DFT results

Within r²SCAN+rVV10, the reaction Mo(CO)2(NO)* + H2 → Mo(CO)(NO)(H2)* + CO on methylated amorphous SiO2 (a model of SiOCH), with 2.8 Si-CH3 and 1.4 OH per nm², carrying the product of O-H* + Mo(MeCp)(CO)2(NO) → O-Mo(CO)2(NO)* + MeCpH (supercell area of 1.45 nm²) (remark: one patch of a glass that a learned potential made; the slab may have a lower form) is found to have a Mo-H distance at the transition state (a bond that the reaction forms) of 1.95 Å, a Mo-C distance at the transition state (a bond that the reaction breaks) of 2.94 Å, a lower bound on the transition state's imaginary frequency of 323 cm-1 and a zero-point correction to the transition-state energy (relative to the separated reactants) of 0.08 eV. Within r²SCAN+rVV10, the reaction [C6H6N]* + Ru(tmm)(CO)3 → [C6H6N]Ru(tmm)(CO)2* + CO (Ru(tmm)(CO)3 = tricarbonyl(trimethylenemethane)ruthenium) at a full inhibitor layer of aniline (bound by aniline → C6H6N* + H*; 1.7 per nm²), less one molecule per cell, on bare amorphous HfO2 (1.19 nm² cell) (remark: an unconfirmed saddle; one patch of a glass that a learned potential made; the reference layer relaxed to a lower form) is found to have a Bader charge of the reacting N atom at the transition state of -1.29 e, a Bader charge of the reacting Ru atom at the transition state of 0.90 e and a Bader charge of the reacting C atom at the transition state of 1.11 e. Within rev-vdW-DF2//r²SCAN+rVV10, tricarbonyl(trimethylenemethane)ruthenium adsorbed on a full inhibitor layer of diethyl disulfide (bound by Et2S2 → 2 C2H5S*; 2.8 per nm²), less one molecule per cell, on clean (100)-oriented TiN surface (supercell area of 1.78 nm²) (remark: not checked against measurements) is found to have a molecular adsorption energy (negative if bound) of -0.61 eV. Within transition-state theory on r²SCAN+rVV10, the reaction HfCpCl3 → C5H4Cl3Hf* + H* (by C-H scission; HfCpCl3 = trichloro(cyclopentadienyl)hafnium) at a full inhibitor layer of butanethiol (bound by BuSH → C4H9S* + ½ H2; 6.1 per nm²), less one molecule per cell, on clean W(110) (at a gas pressure of 10 Pa, in a 1.48 nm² simulation cell) (remark: not checked against measurements; assumes that the H is carried off; the inhibitors move aside, over an unknown barrier; the reference layer relaxed to a lower form; with estimated vibrations) is found to have a log10 of the net rate per site in s⁻¹, ignoring competing reactions (150 °C) of -10.3, a log10 of the net rate per site in s⁻¹, ignoring competing reactions (250 °C) of -8.7 and a log10 of the net rate per site in s⁻¹, ignoring competing reactions (350 °C) of -7.5. Within transition-state theory on r²SCAN+rVV10, the reaction HfCl4 → HfCl3* + Cl* at a full inhibitor layer of octylphosphonic acid (bound by OctPO3H2 → PC8H18O3* + ½ H2; 5.4 per nm²), less one molecule per cell, on bare Cu(111) (1.48 nm² cell, gas at 10 Pa) (remark: not checked against measurements; from a constrained structure, not a true saddle; the inhibitors move aside, over an unknown barrier; the reference layer relaxed to a lower form; the top may be a constrained point on the way into the layer; with estimated vibrations) is found to have a log10 of the net rate per site in s⁻¹, ignoring competing reactions (150 °C) of -12.7, a log10 of the net rate per site in s⁻¹, ignoring competing reactions (250 °C) of -10.2 and a log10 of the net rate per site in s⁻¹, ignoring competing reactions (350 °C) of -8.4. Within rev-vdW-DF2//r²SCAN+rVV10, the reaction [C3H5O]* + HfCl4 → Cl* + [C3H5O]HfCl3* at a full inhibitor layer of acetone (bound by acetone → C3H5O* + ½ H2; 4.4 per nm²) on clean Ru(0001) (supercell area of 1.57 nm²) (remark: not checked against measurements) is found to have a reaction energy (from the separated reactants to the adsorbed products) of -0.83 eV.